DFT results

Within ωB97M-V//ωB97X-D3(BJ), the gas-phase proton-transfer reaction Ta(NH₂)₂F₃ + NH₃ → Ta(NH₂)₃F₂ + HF is found to have an Eckart tunneling correction factor for the highest transition state at 100 °C of 1, an Eckart tunneling correction factor for the highest transition state at 200 °C of 1, an Eckart tunneling correction factor for the highest transition state at 300 °C of 1 and an Eckart tunneling correction factor for the highest transition state at 400 °C of 1.
Within ωB97M-V//ωB97X-D3(BJ), the gas-phase proton-transfer reaction SiHF₂CH₃ + HF → SiHF₃ + CH₄ is found to have an Eckart tunneling correction factor for the highest transition state at 100 °C of 1.9, an Eckart tunneling correction factor for the highest transition state at 200 °C of 1.5, an Eckart tunneling correction factor for the highest transition state at 300 °C of 1.3 and an Eckart tunneling correction factor for the highest transition state at 400 °C of 1.2.
the gas-phase ligand exchange ReCl5 + SiH(CH3)3 → ReHCl4 + SiCl(CH3)3 was studied in ωB97M-V//ωB97X-D3(BJ), where its Eckart tunneling correction factor for the highest transition state at 100 °C equals 1, its Eckart tunneling correction factor for the highest transition state at 200 °C equals 1, its Eckart tunneling correction factor for the highest transition state at 300 °C equals 1 and its Eckart tunneling correction factor for the highest transition state at 400 °C equals 1.
Within ωB97M-V//ωB97X-D3(BJ), the gas-phase protolysis MoO2I2 + (CH3)2NNH2 → MoO2(CH3N(CH3)NH)I + HI is found to have an Eckart tunneling correction factor for the highest transition state at 100 °C of 1, an Eckart tunneling correction factor for the highest transition state at 200 °C of 1, an Eckart tunneling correction factor for the highest transition state at 300 °C of 1 and an Eckart tunneling correction factor for the highest transition state at 400 °C of 1.
the gas-phase reaction of HfI₄ with HN(CH₃)₂ to form Hf(N(CH₃)₂)I3 by proton transfer and HI elimination was studied in ωB97M-V//ωB97X-D3(BJ), where its Eckart tunneling correction factor for the highest transition state at 100 °C equals 1, its Eckart tunneling correction factor for the highest transition state at 200 °C equals 1, its Eckart tunneling correction factor for the highest transition state at 300 °C equals 1 and its Eckart tunneling correction factor for the highest transition state at 400 °C equals 1.
the gas-phase silylation WH2Cp2 + Si2Cl6 → WH(SiCl3)Cp2 + SiHCl3 was studied in ωB97M-V//ωB97X-D3(BJ), where its Eckart tunneling correction factor for the highest transition state at 100 °C equals 1, its Eckart tunneling correction factor for the highest transition state at 200 °C equals 1, its Eckart tunneling correction factor for the highest transition state at 300 °C equals 1 and its Eckart tunneling correction factor for the highest transition state at 400 °C equals 1.
Within ωB97M-V//ωB97X-D3(BJ), the gas-phase reaction between WO₂Cl₂ and GeH₂ yielding the insertion product WO₂(GeH₂Cl)Cl is found to have an Eckart tunneling correction factor for the highest transition state at 100 °C of 1, an Eckart tunneling correction factor for the highest transition state at 200 °C of 1, an Eckart tunneling correction factor for the highest transition state at 300 °C of 1 and an Eckart tunneling correction factor for the highest transition state at 400 °C of 1.
the gas-phase abstraction from the antimony complex Sb(N(CH₃)₂)3 by O, yielding Sb(CH₃NCH₂)(N(CH₃)₂)2 and OH was studied in ωB97M-V//ωB97X-D3(BJ), where its Eckart tunneling correction factor for the highest transition state at 100 °C equals 1, its Eckart tunneling correction factor for the highest transition state at 200 °C equals 1, its Eckart tunneling correction factor for the highest transition state at 300 °C equals 1 and its Eckart tunneling correction factor for the highest transition state at 400 °C equals 1.